Computed values

[r²SCAN] NaAuI2 [P63/mmc]: atomic volume = 42 A^3/atom
[vdW-DF-cx] GeSnSSe [Cm, monoclinic]: atomic volume = 24 A^3/atom
[MS1] Ti2InAl [P4/mmm, tetragonal]: computed bandgap energy = 0.0 eV
[r2SCAN+D3(BJ)-ATM] Ca2Pt5AuAl4 [Cmmm, orthorhombic]: atomic volume = 18 A^3/atom
[MACE-MPA-0 (machine-learned potential)] ScPt2In [I-4m2] (remark: without LO-TO splitting): highest phonon wavenumber at q = 0 (without LO–TO splitting) = 222 cm-1
[r²SCAN] InGa3AlSb5 [R3m, rhombohedral], -2% biaxial strain in the (0001) plane: atomic volume = 29 A^3/atom
[r²SCAN] NbVIr2 [P4/mmm, tetragonal]: heat of formation = -0.6 eV atom⁻¹
[r²SCAN] 4H-Au [P63/mmc, hexagonal]: lowest optical phonon frequency at Γ (imaginary shown as negative) = 28.73 cm-1
[r²SCAN] Nb3Mn [Cmmm, orthorhombic]: density ρ = 8.551 g/cm3, mean nearest-neighbour (NN) spacing = 2.597 angstrom, lattice parameter along the a axis = 3.229 angstrom, unit-cell parameter b = 4.600 angstrom, length of lattice vector c = 8.725 angstrom, average distance from the Nb site to its first coordination shell = 2.928 angstrom
[PBEsol] GaAlO3 [R3c]: Voigt–Reuss–Hill shear modulus = 122.9 GPa, Hill Young's modulus EH = 312.9 GPa, stiffness matrix element C11 = 427.0 GPa, stiffness matrix element C12 = 168.4 GPa, stiffness matrix element C13 = 123.1 GPa
[PBEsol] Sc2Se [P-3m1, trigonal]: heat of formation = -1.1 eV atom⁻¹
[HSE06] HP-Bi2O3: computed bandgap energy = 2.7 eV; vs experimental value: Bi2O3 (α, P21/c): band gap 2.84 eV (powder)
[HSE06] SrNiLiGa [R3m, rhombohedral]: heat of formation = -0.3 eV atom⁻¹
[MACE-MPA-0 (machine-learned potential)] SnGe4Se6 [C2/m]: heat of formation = -0.3 eV atom⁻¹
[r2SCAN+D3(BJ)] In2SnTe [I-42d, tetragonal]: heat of formation = -0.2 eV atom⁻¹
[r²SCAN] Ti4InMgC2 [P-6m2, hexagonal]: atomic volume = 15 A^3/atom
[MS-PBEl] Fe4HfSi3 [P4/mmm], -3% biaxial strain in the (001) plane: atomic volume = 11 A^3/atom
[PBEsol] In2AlAs2Sb [Imm2, orthorhombic] (remark: without LO-TO splitting): highest phonon wavenumber at q = 0 (without LO–TO splitting) = 326 cm-1
[MACE-MPA-0 (machine-learned potential)] TiTa2Nb3C3 [R3] (remark: without LO-TO splitting): highest phonon wavenumber at q = 0 (without LO–TO splitting) = 621 cm-1
[HSE06] RuPt [P4/mmm, tetragonal], +1.8% shear strain between [100] and [001] (remark: without LO-TO splitting): highest phonon wavenumber at q = 0 (without LO–TO splitting) = 210 cm-1
[r²SCAN] Nb3Mo3Al2 [R32, rhombohedral], on the lattice of W3Mo3Al2: electronic density of states near the Fermi level (within about 0.2 eV) = 0.848 states/eV per atom
[r²SCAN] CdScSe2 [P4/mmm, tetragonal]: electronic density of states near the Fermi level (within about 0.2 eV) = 0.502 states/eV per atom, mean Fermi speed = 5.382 10⁵ m/s, isotropically averaged Drude plasma energy = 4.410 eV, intraband plasma frequency ωp (E ∥ ab) = 4.737 eV, c-axis Drude plasma frequency = 3.668 eV, product of resistivity and electron mean free path, averaged over directions = 15.46 10⁻¹⁶ Ω m²
[r²SCAN] Cs5HBrF3 [Cm, monoclinic]: average nearest-neighbor distance around F (CN = 6) = 3.093 angstrom, average nearest-neighbor distance around Br (CN = 6) = 3.523 angstrom
[HSEsol] Ni3In [Pm-3m, cubic]: electronic density of states near the Fermi level (within about 0.4 eV) = 0.297 states/eV per atom, near-EF spin polarization = -14.78 %, largest local magnetic moment (spin contribution) = 0.570 μ_B